First-principles data

We ran DLPNO-CCSD(T)/CBS//B3LYP-D4 plus ωB97M-V/SMD solvation on the aqueous-phase reaction of OH⁻ with SiH(SiH₃)₂-SiH₃ (Si cluster model) that breaks the Si-Si bond (4 added explicit waters, c(etchant) = 1 mol/L, along the associative path) (remark: this method missed its lab check) and found that its Gibbs energy change ΔG for forming the prereaction complex from the separated reactants at 25 °C is 31.9 kJ mol⁻¹, its ΔG‡(TS1) vs. separated reactants (Si–O formation, 25 °C) is 55.3 kJ mol⁻¹, its ΔG of the first intermediate (adduct) vs. separated reactants at 25 °C is 46.2 kJ mol⁻¹, its ΔG_TS2 (Si-Si breaking, T = 25 °C, relative to the free reactants) is 66.2 kJ mol⁻¹, its ΔG of the second intermediate vs. separated reactants (bond broken, new group bound to the center, 25 °C) is 54.7 kJ mol⁻¹ and its G(TS3, H transfer) − G(isolated reactants) at 25 °C is 54.9 kJ mol⁻¹. When an F atom (bonded to Xe) of intact adsorbed XeF2 on monoclinic HfO₂ (1̄11) surface after fluorination (18.3 × 10¹⁴ F atoms/cm²) (coverage = 0.76/nm2) is calculated with r2SCAN on r2SCAN+rVV10 geometries (remark: the surface is metastable, as it has a lower form; a bond of the surface opens; less sure, as electrons probably drifted into a level that the hole pulls down), the Bader charge of F with the core hole (hole charge included) is 0.06 e and the screening electrons gained by the adsorbate with the core hole (Bader count, which overstates charge transfer) is 0.29. We ran optB88-vdW//rev-vdW-DF2 on NH3 adsorbed on Mo(110) precovered with 1.1 PhMe per nm² (1.75 nm² surface supercell) (remark: the same calculation in rev-vdW-DF2 missed its lab check on clean surfaces) and found that its Ead (negative = bound) is -0.94 eV. When Zn at the coincidence interface of Ru(0001) with TiN(001) (one solute atom per 1.01 nm², matched at 16:11 surface cells, rotated by 4.3°, TiN strained by 3.1% and -0.2%) is calculated with r2SCAN (remark: this method missed its lab check; an idealized interface, with no sites tried inside the TiN), the Rice-Wang strengthening energy per solute atom (positive = strengthening, negative = embrittling), solute remaining on the TiN surface is 1.79 eV and the solute-induced change in the work of separation per unit area, with the solute left on the TiN fracture surface is 0.28 J m⁻². When an O atom (bonded to 1 Ga and 3 Zn at 1.85 to 2.12 Å) in amorphous Ga-Zn oxide (Ga:Zn = 1:1) (defect-free, quenched sample 7) is calculated with HSE06 on r2SCAN geometries (remark: such values missed their lab check; a learned potential made the glass), the ¹⁷O quadrupole coupling constant (C_Q) is 3.10 MHz. We ran HSE06 on Y at the Al position neighboring Zn at the Al position in corundum (Al₂O₃) (charge 0, spin 1/2, about C1 symmetry, nucleus: Zn with 5 O at 1.90 to 2.24 Å, part of the defect, 2.42 Å from the atom with the most spin) (remark: the isotropic part lacks core polarization) and found that its isotropic part of the zinc-67 hyperfine coupling is -14.5 MHz and its axial component (A∥ − A_iso)/2 of the ⁶⁷Zn hyperfine tensor is -2.40 MHz. We ran TASK on an O vacancy with added F near the interface of SiO2 on the polar faces of Al0.25Ga0.75N (1.0 Å into the amorphous SiO2 from interface 1, the metal face, (0001), of Al0.25Ga0.75N against SiO2) (remark: one site in one model; a metastable level in HSE06; the same calculation in HSE06 missed its lab check) and found that its thermodynamic charge transition level ε(+1/0) referenced to the Al₀.₂₅Ga₀.₇₅N valence band maximum is 3.23 eV and its thermodynamic charge transition level ε(0/-1) referenced to the Al₀.₂₅Ga₀.₇₅N valence band maximum is 3.17 eV. When an In atom (neighbours O at 2.10, 2.11, 2.17, 2.43, 2.44 and 2.55 Å; H at 1.96 Å; nearest metal Ga at 3.20 Å; 1.96 Å from the defect) at interstitial H (charge -1; as H on metal; nearest metals In at 2.0 Å, In at 2.0 Å, Ga at 3.0 Å, Ga at 3.2 Å and In at 3.5 Å) in amorphous In-Ga-O with In:Ga = 2:1 is calculated with r2SCAN (remark: not checked against measurements; a learned potential made the glass; usually not the lowest form at this charge; includes a lasting rearrangement of the glass; without the cell's charged background, about 0.2 eV higher per unit of positive charge; with the core hole its sign may differ), the In 1s binding energy shift in the initial-state approximation, relative to the In mean in the pristine film is 0.01 eV and the initial-state In 1s core-level binding energy shift relative to the same atom in the defect-free structure is -0.13 eV. We ran r2SCAN on defect complex of N_O and H near the interface of amorphous Al₂O₃ on amorphous InGaZnO₄ (0.6 Å from interface 2 on the amorphous InGaZnO₄ side) (remark: one site in one model; includes a wider rearrangement of the stack; an unsure charge correction; its depth differs with its charge; the passivant doesn't stay bonded at the defect; not checked against measurements) and found that its energy released on binding a free H atom, with the defect in charge state +5 both before and after is 3.22 eV, its energy released on binding a free H atom, with the defect in charge state +4 both before and after is 3.46 eV and its energy gain on capture of a free H atom (positive if bound), Fermi level at the a-InGaZnO₄ valence band maximum is 4.16 eV. We ran RPBE on a 2-atom Sn cluster on bare C54-TiSi2(001) (lowest form found, unreacted with the surface) (remark: the same calculation in r2SCAN+rVV10 missed its lab check; the thin slab distorts; the surface is metastable, as it has a lower form) and found that its island binding energy per atom with respect to well-separated adatoms (> 0 if bound) is -0.04 eV, its energy to remove one atom from the cluster as an isolated adatom is -0.08 eV and its Eb = (E_slab + n E_atom − E_cluster/slab)/n is 3.29 eV. When Ti on Mg's site next to a vacancy of Mg in MgO (Fm-3m) (charge +1, spin 1/2, about Cs symmetry, nucleus: O with 5 Mg at 2.12 to 2.23 Å, with the most spin) is calculated with HSE06 (remark: HSE06, which gave the structure, may spread the hole too far), the ¹⁷O A-tensor eigenvalue of smallest magnitude is 68.6 MHz, the ¹⁷O principal hyperfine coupling constant (middle by magnitude) is 68.7 MHz, the ¹⁷O HFC principal value Aii (greatest in magnitude) is -277 MHz and the core contribution to the ¹⁷O Fermi contact term is 96.8 MHz. We ran rev-vdW-DF2//r2SCAN+rVV10 on the reaction GeH4(g) → GeH3* + H* (dissociative adsorption) at two neighbouring top atoms (bare C and bare C) on otherwise H-passivated 4H-SiC(0001̄) (surface cell area 0.98 nm²) (remark: not checked against measurements) and found that its reactant adsorption energy (negative if bound) is -0.26 eV and its product energy referenced to the separated reactants is -4.16 eV. We ran r2SCAN on an O atom (bonded to 2 Ga and 1 Zn; 2.06 Å from the defect) at interstitial H (charge +1; as a hydroxyl; nearest metals Ga at 2.4 Å, Zn at 2.5 Å, Ga at 3.0 Å, Ga at 3.1 Å and Ga at 3.2 Å) in amorphous Ga-Zn oxide (Ga:Zn = 5:1) (remark: such values missed their lab check; a learned potential made the glass) and found that its ¹⁷O quadrupole coupling constant (C_Q) is 3.56 MHz and its quadrupole asymmetry parameter η is 0.52. When the reaction Ge* + NbF5(g) → [1 Nb in Ge's place, with 1 F adsorbed]* + GeF4(g) at a top Ge atom (originally bonded to 5 O) on bare (110) surface of rutile GeO₂ (surface unit cell of 1.43 nm²) is calculated with ωB97M-V//r2SCAN+rVV10 (remark: not checked against measurements; sensitive to the slab's thickness), the reaction energy for the conversion step is -0.42 eV. We ran optB88-vdW//rev-vdW-DF2 on the reaction Al(CH3O)* → Al* + CH3O* on Al-terminated D023-ZrAl3(110) (remark: this method puts whole depositions too far uphill) and found that its reaction energy with each species adsorbed separately is -0.46 eV. We ran r2SCAN-D4/SMD//B3LYP-D4 on scission of the Sn-O linkage in Sn(OH)₃-OSn(OH)₂CH₃, a cluster model for a tin-oxo photoresist, by the OH⁻ anion in water (3 more waters included explicitly, 1 mol dm⁻³ etchant, proceeds by hydrolysis) (remark: this method missed its lab check; includes the metal's uptake of water; the metal may hold too few waters; forms with a further bridge, which can be much lower, were left out) and found that its Gibbs energy change ΔG for forming the prereaction complex from the separated reactants at 25 °C is -105.5 kJ mol⁻¹, its ΔG‡ (Sn–O cleavage, 25 °C, vs. separated reactants) is -70.5 kJ mol⁻¹ and its Gibbs free energy of the product complex relative to the separated reactants at 25 °C is -87.6 kJ mol⁻¹. We ran CCSD(T)//ωB97X-D3(BJ) on the electron-impact fragmentation of HfCl₄(PH₃) gas into the cation HfCl₃(PH₃)⁺ and the atomic anion Cl⁻ (remark: not checked against measurements) and found that its 0 K thermochemical limit for the reaction is 7.67 eV. We ran RPBE//rev-vdW-DF2 on the reaction Si3H8* → SiH3SiH2* + SiH3* on Si-terminated tetragonal MoSi2(112) precovered with 3.6 (Cp) per nm² (1.65 nm² surface supercell) (remark: not checked against measurements; the layer rearranges into a higher form than its reference, and a lower one may exist; the search may have missed a lower arrangement of the layer) and found that its reaction energy with each species adsorbed separately is 1.20 eV. When brittle cleavage parallel to the (110) crystallographic plane of CaO (Fm3̄m) (stepped cleavage surface, 4.79 Å × 6.78 Å surface cell) is calculated with r2SCAN+rVV10 on r2SCAN geometries (remark: not checked against measurements), the relaxed W_sep (two-surface total, lowest-energy r2SCAN geometry found) is 2.87 J m⁻². We ran r2SCAN+rVV10 on an O atom (in CO2; bonded to C) of reacted CO2 (inserted into a surface Si-Si bond) on 2×1-reconstructed Si(100) slab with both atoms of every dimer singly F-terminated (coverage = 0.85/nm2) (remark: other products may be lower) and found that its O–C bond length is 1.19 Å and its Δz above the uppermost heavy atom of the adsorbate-free surface is 1.1 Å. We ran r2SCAN on S at the N position neighboring S at the N position in w-AlN (charge state 0) and found that its Bader charge on a single N atom at 4.5 Å from the defect centre is -2.38 e, its Bader charge on a single N atom at 5.1 Å from the defect centre is -2.42 e and its Bader charge on a single Al atom at 6.0 Å from the defect centre is 2.40 e. We ran RPBE//rev-vdW-DF2 on HCOOH* → HCO* + OH* on CH₂CHCH₂/Rh(211) (CH₂CHCH₂ precoverage = 2.8 nm⁻²) (1.07 nm² surface supercell) (remark: an adsorbed state may be short-lived; the layer rearranges into a higher form than its reference, and a lower one may exist) and found that its reverse Ea relative to isolated adsorbed products is 0.85 eV. We ran PBE0-D3(BJ)//ωB97X-D3(BJ) on the gas-phase silylation YCp3 + SiH4 → Y(SiH3)Cp2 + CpH (remark: not checked against measurements) and found that its H(products) − H(reactants) at 298 K is 154.2 kJ mol⁻¹. When MgZnO2 (Pmc21) with In on 6.25% of the Mg sites (1.3×10²¹ cm⁻³) (ordered alloy, periodic array of neutral dopants, at the undoped r2SCAN lattice, no spin-orbit coupling) is calculated with TASK on r2SCAN geometries (remark: not checked against measurements; the Fermi level is uncertain), the Fermi energy EF above the conduction-band minimum (CBM) is 0.832 eV. When (100) cleavage through a layer of substitutional Nb on Ti sites in TiN (Fm3̄m) (2.79 Nb/nm² (1 per 4 in-plane primitive cells), charge-neutral cell, cleaved between planes 2.12 Å apart, Ti and N in the outermost layer of both faces) is calculated with r2SCAN, the tensile stress across the cleavage plane when rigidly opened by 0.25 Å is 30.0 GPa, the tensile stress across the cleavage plane when rigidly opened by 0.38 Å is 32.5 GPa, the tensile stress across the cleavage plane when rigidly opened by 0.45 Å is 32.1 GPa, the tensile stress across the cleavage plane when rigidly opened by 0.65 Å is 27.4 GPa, the tensile stress across the cleavage plane when rigidly opened by 0.9 Å is 19.2 GPa and the tensile stress across the cleavage plane when rigidly opened by 1.4 Å is 7.61 GPa. We ran PBEsol ΔSCF on HSE06 geometries on a Si atom (bonded to 1 H at 1.67 Å, 3 Si at 2.34 Å and 1 Ge at 2.59 Å; bonded to the added H; 7.8 Å into the Si0.75Ge0.25 from the other interface) at interstitial H (charge -1; 7.7 Å into the Si0.75Ge0.25 from the interface) in a stack of pseudomorphic Si on Si0.75Ge0.25(001) (remark: atoms' shifts narrowly missed their lab check; one small model of the interface; the frozen core made Si's shifts 12% too large in test molecules) and found that its Si 2p binding energy shift referenced to the average in the interior of defect-free Si₀.₇₅Ge₀.₂₅ is -0.38 eV, its silicon 2p chemical shift excluding final-state screening, referred to the average photoemission line inside the Si₀.₇₅Ge₀.₂₅ without the defect is -0.42 eV and its screening part of ΔBE(Si 2p) vs. avg. BE inside defect-free Si₀.₇₅Ge₀.₂₅ is 0.04 eV. When Ti at the Σ5 (001) twist grain boundary in fcc Al (substituting on the most open Al site, one solute atom per 0.80 nm²) is calculated with r2SCAN (remark: this method missed its lab check; may depend on the cell's size), the solute segregation energy, referenced to a substitutional site in bulk Al (negative values favour segregation) is 0.15 eV. When a Ga atom (bonded to 4 O at 1.80 to 1.87 Å) in a-InGaZnO (In:Ga:Zn = 1:3:2) (non-defective cell, melt-quench realization 8) is calculated with HSE06 on r2SCAN geometries (remark: such values missed their lab check; a learned potential made the glass), the ⁷¹Ga quadrupolar coupling constant C_Q is -15.6 MHz. We ran LAK on r2SCAN geometries on an In atom (bonded to 5 O and 1 H; to 6 O without the defect; 1.82 Å from the defect) at interstitial H (charge -1; as H on metal; nearest metals Zn at 1.7 Å, In at 1.8 Å, Zn at 2.7 Å, Zn at 2.8 Å and Zn at 3.0 Å) in a-InGaZnO (In:Ga:Zn = 2:1:3) (remark: such values missed their lab check, which had only other elements; a learned potential made the glass; usually not the lowest form at this charge; includes a lasting rearrangement of the glass; the sign means little, as η is near 1) and found that its ¹¹⁵In quadrupole coupling C_Q (eQV_zz/h) is -218 MHz. We ran r2SCAN+rVV10 on a Si dangling bond (backed by three O) near the interface of SiO2 on Si0.5Ge0.5(001) strained to Si (3.6 Å into the amorphous SiO2 from interface 2, total charge 0, reaction: Si• + NH3 → Si-NH2 + H) (remark: one path at one site in one model; the bonds that change differ from those named; an end point may not be fully relaxed; more than one step, with one saddle converged; the products have a lower arrangement; not checked against measurements) and found that its reverse activation energy is 0.10 eV. When Si at the Zr position neighboring H in an interstitial position in monoclinic ZrO₂ (P2₁/c) (charge 0, spin 1/2, about C1 symmetry, nucleus: Zr with 7 O at 2.04 to 2.27 Å, 3.37 Å from the atom with the most spin) is calculated with HSE06 (remark: this charge is never the stable one; the isotropic part is numerically unsure by about 3 MHz; the isotropic part lacks core polarization), the ⁹¹Zr Fermi contact term A_iso is -7.01 MHz. We ran PBEsol + Landauer transport on the symmetric Σ17 (530)[001] tilt boundary in bcc W with F atoms at the interface (W-site substitution, solute areal density 3.42 nm⁻²) (remark: the same calculation in r2SCAN missed its lab check on pure metals' clean boundaries; the solute changed the boundary's structure; may not be converged) and found that its added area-specific resistance vs. the undoped boundary is -0.1 fΩ m², its RA is 1.30 fΩ m², its electron reflection coefficient R (mean) is 54.5 % and its ballistic Landauer conductance per unit area is 0.4189 ×10¹⁵ S/m².